Calculated properties

[the study of doping limits (r2SCAN, against HSE06's band edges)] perovskite InBiO3 [Pna21]: upper limit of the Fermi level under n-type doping, measured down from the CBM = 1.35 eV, p-type doping limit relative to the valence band maximum = 1.06 eV
[r2SCAN] GaBa3N [Pnma]: largest local moment = 0.58 μ_B, saturation magnetisation μ_0M_s = 0.00 T, magnitude of the spin polarization at the Fermi level = 0.00 %, energy by which FM order is favored over the best competing order = -25.4 meV per magnetic atom
[HSE06+D3] ZrSe15O32 [Cm]: formation enthalpy = -0.81 eV/atom
[r2SCAN] Co5Fe2Ge [Pbam], (120) slab: work function φ = 4.28 eV